[rVV10] Si4GeSn3 in Cm, Sb substituting for Ge, 1 in 4: density of states N(E) averaged over approximately EF ± 0.4 eV = 0.141 states/eV per atom
[LAK] zeta-Fe2N-type W₂C, Nᵢ[0], 24-atom supercell: density of states N(E) averaged over approximately EF ± 0.4 eV = 0.475 states/eV per atom
[DFT-r2SCAN] AlB₂ in P6/mmm, Cd(Al), sublattice concentration 1/8: density of states N(E) averaged over approximately EF ± 0.4 eV = 0.132 states/eV per atom
[AM05] CoNi₂Si₆ in Immm, Cu(Si) (next to 2 Co and 2 Ni), sublattice concentration 1/24: density of states N(E) averaged over approximately EF ± 0.4 eV = 0.209 states/eV per atom